When the Sn–O–La complex in polar HfO2 (3-fold coordinated O, Δμ(O) = −2 eV) is calculated with VASP (HSE06 single points, Freysoldt) (remark: Fermi level 2 eV below the conduction edge), the formation energy of the defect is 0.543 eV.